DFT results

| Formula | Symmetry | Case | Theory | Remark | net spin moment [μB per atom] |
|---|---|---|---|---|---|
| B2 Fe3 | P4/mbm | under 6 GPa | r2SCAN-L | - | 1.17 |
| Cs1 Te5 U1 Zr1 | Pmma | +1.5% [001]/[010] shear strain | DFT (PBEsol) | doubtful | 0.21 |
| Cr1 F6 Ga1 | R-3 | - | LDA+U | - | 0.38 |
| Ag4 Ge2 Mn1 Ni1 S8 | Amm2 | - | hybrid DFT (HSE06) | - | 0.44 |
| Fe2Co | P-3m1 | -1.2% biaxial strain in the (0001) plane | PBEsol+SOC | - | 2.25 |
| Ba1 Ni1 O8 S2 | R-3 | - | BLYP | - | 0.17 |
| Ca1 Fe1 O1 Te1 | P21/m | biaxially strained by -1% in the (001) plane | DFT (r2SCAN) | - | 0.00 |
| Fe6InSb | P4/mmm | - | DFT (r2SCAN) | - | 2.01 |